r2SCAN run on SnBe2SiP4 (#82) finished: computed Eg^dir = 1.56 eV